Calculated properties

the aqueous oxidation of the In-As bond of In(OH)2(H2O)-AsH2 (a cluster model of InAs) by H2O2, no further explicit waters, etchant at 1 mol/L, multistep oxidation
functional: ωB97M-V/C-PCM//B3LYP-D4
remark: this method missed its lab check; B3LYP-D4 and ωB97M-V disagree, so the saddle may be misplaced; probably too high, as this functional overestimates saddles with a long O-O bond; the metal has fewer neighbors than in many solids, so may react far more easily than its film; the metal may hold too few waters; ωB97M-V's barriers on metals are below measured ones
activation free energy at 25 °C (largest rise from the reactants or any earlier minimum): 134.4 kJ mol⁻¹
per-bond log10 TST rate (rate in s⁻¹) for 1 M etchant at T = 25 °C: -10.8